Simulation summary

Compound; Space group; Case; Functional; Result
Zr₂S₃Se; P3m1; -; LDA; average DOS within approximately ±0.2 eV of the Fermi level 0.306 states/eV per atom
LaHfN₂; R3̄m; -; PBEsol; "average DOS within approximately ±0.2 eV of the Fermi level 0.266 states/eV per atom; mean Fermi speed 7.206 10⁵ m/s; shear modulus (VRH average) 126.7 GPa; Hill Young's modulus E_H 313.2 GPa; elastic stiffness constant C11 343.3 GPa; elastic stiffness constant C12 88.30 GPa"
Ag5Al; P4/mmm; at 6 GPa; PBEsol; average DOS within approximately ±0.2 eV of the Fermi level 0.278 states/eV per atom
Zr₃Bi; P6₃/mmc; -; MS1; average DOS within approximately ±0.2 eV of the Fermi level 1.188 states/eV per atom
YRu2Zn2C; P4/mmm; -; r2SCAN+SOC; average DOS within approximately ±0.2 eV of the Fermi level 0.433 states/eV per atom
InP; P6̄m2; -; WC; "average DOS within approximately ±0.2 eV of the Fermi level 0.483 states/eV per atom; mean Fermi speed 8.579 10⁵ m/s"
Cu₂SnGaP₄; I4̄; -; r2SCAN+D3(BJ); average DOS within approximately ±0.2 eV of the Fermi level 0.449 states/eV per atom
ZrW₂SSe₅; P3m1; -; LDA; average DOS within approximately ±0.2 eV of the Fermi level 0.349 states/eV per atom
InGa3AsBi3; R3m; -; HSE12; average DOS within approximately ±0.2 eV of the Fermi level 0.058 states/eV per atom
Ta2W2Mo; I4mm; +3% uniaxial strain along [100]; LDA; "average DOS within approximately ±0.2 eV of the Fermi level 0.484 states/eV per atom; strain energy 15.44 meV/atom; stress along the uniaxial loading direction (positive for tension) 10.03 GPa"
Cu₂HgSnSe₂Te₂; Fmm2; uniaxial strain ε = -1% along [010]; r2SCAN+SOC; average DOS within approximately ±0.2 eV of the Fermi level 0.065 states/eV per atom
BaScSn; P4/nmm; -; WC; average DOS within approximately ±0.2 eV of the Fermi level 1.287 states/eV per atom
Ta2W4Mo; R-3m; +0.8% uniaxial strain along [0001]; r2SCAN; "average DOS within approximately ±0.2 eV of the Fermi level 0.358 states/eV per atom; strain energy 0.748 meV/atom; stress along the uniaxial loading direction (positive for tension) 1.857 GPa"
TaWSe₂Te₂; P3m1; biaxial ε_∥ = -0.5%, (0001) plane; HSE06; average DOS within approximately ±0.2 eV of the Fermi level 0.380 states/eV per atom
Sc₄In₂N; I4/mmm; -; SOGGA; average DOS within approximately ±0.2 eV of the Fermi level 0.698 states/eV per atom
Si₂GeSn; R3m; under 2 GPa pressure; WC; average DOS within approximately ±0.2 eV of the Fermi level 0.093 states/eV per atom